First-principles data

## Ni6SnTeSe (space group I4mm), (100) surface, 3.7 Å film
DFT-r2SCAN results
work function: 4.51 eV

## ZrIr (space group Cmcm), (001) surface, 6.5 Å film
DFT (LDA) results
work function: 3.89 eV